Calculated properties

Calculations on Ga2Cu4MnHf in P4/mmm with r²SCAN yield a density of states within about 0.4 eV of the Fermi energy of 0.283 states/eV per atom, a spin polarization near the Fermi level of 8.28 % and a maximum spin magnetic moment on a single atom of 3.951 Bohr magnetons.

With r²SCAN, we obtain for AuRbC2(110) in P4/mmm (film 6.3 angstroms in thickness) an ionization energy of 4.75 eV.

With LDA, we obtain for Fe3MnNi4 in I4/mmm a formation energy from the elements of 0.00 eV/atom.

With PBEsol, we obtain for Ni(10-11) in R-3m (film 10.5 angstroms in thickness) a surface energy γ of 2.41 J/m2. When Ni (Fm-3m) is measured, the mean surface energy is 1.81 J/m² (solid-vapor, at the melting point).

With r²SCAN+SOC, we obtain for a Hf-on-Zr substitution in FeRuZrSc in F-43m (1 out of 8) a ΔE_sub of -0.20 eV.

With LDA, we obtain for a Bi-on-Ni substitution in wolframite-type MoNiO4 (1 out of 4) (remark: not the ground state) a total spin moment ms of the cell of 5.001 Bohr magnetons and a maximum spin magnetic moment on a single atom of 1.357 Bohr magnetons.

With HSE06, we obtain for ZnNiFe2N in P4/mmm a maximum spin magnetic moment on a single atom of 2.881 Bohr magnetons.

Calculations on MoPAs in Cmc21 with r²SCAN yield a V/N of 15.8 Å³/atom.

With PBEsol, we obtain for Cd5Se4Te in I-4 a bulk modulus B of 50 GPa.

Calculations on Hf2TiNbSi8 in C222 with r²SCAN yield a lattice parameter a of 4.931 angstrom, a lattice constant b of 8.451 angstrom and a cell parameter along the c axis of 8.708 angstrom.

Calculations on the (10-10) surface of Nb2Ni3Si in P63/mmc (12.5 Å film) with PBEsol yield a density of states within about 0.2 eV of the Fermi energy of 1.381 states/eV per atom.

Calculations on Co3Ta(100) in I4/mmm (film 3.6 angstroms in thickness) with HSE06 (remark: doubtful: it includes the strain energy of another functional's geometry) yield a surface energy γ of 1.52 J/m2.

Calculations on Yb2NbAsO8 in I-4m2 with MACE-MPA-0 (machine-learned potential) yield a formation energy from the elements of -2.32 eV/atom.

With WC, we obtain for the neutral Ni self-interstitial in Ni2RhSc4 in R-3m (28-atom simulation cell) a density of states within about 0.4 eV of the Fermi energy of 0.669 states/eV per atom.

Calculations on ScPd4Au5 in P-1 with HSE06 (remark: doubtful: it includes the strain energy of another functional's geometry) yield a formation energy from the elements of -0.47 eV/atom.

With OFR2, we obtain for an In-on-Mg substitution in Pd6FeMg in P4/mmm (1 out of 4) a density of states within about 0.4 eV of the Fermi energy of 0.808 states/eV per atom, a spin polarization near the Fermi level of -13.27 %, a total spin moment ms of the cell of 17.38 Bohr magnetons and a maximum spin magnetic moment on a single atom of 3.281 Bohr magnetons.

Calculations on a neutral Sn-on-Sb antisite defect in SnAg2SbTe4 in P2/m (pure-element reservoirs, 32-atom supercell) with r²SCAN yield a ΔEf of -0.38 eV.

With HSE06, we obtain for BiAgSb2Te4 in I4/mmm a V/N of 30.1 Å³/atom.

Calculations on LaAsP in P21/c with HSE06 yield a computed energy gap of 0.34 eV.

Calculations on AuPt2 in I4/mmm with HSE06 yield a density of states within about 0.2 eV of the Fermi energy of 0.874 states/eV per atom and an average electron speed at the Fermi level of 4.806 10⁵ m/s.

Calculations on MgCd3SSe3 in Pm with PET-OMAD-S (machine-learned potential) yield a bulk modulus B of 51 GPa.

Calculations on AlY3Mg2 in P-3m1 with HSE06 yield a density of states within about 0.4 eV of the Fermi energy of 0.670 states/eV per atom.

Calculations on SrTe3(100) in P-421m (film 7.8 angstroms in thickness) with HISS yield an ionization energy of 5.93 eV.

With OFR2, we obtain for Au7Ag2 in P-31m a density of states within about 0.2 eV of the Fermi energy of 0.263 states/eV per atom.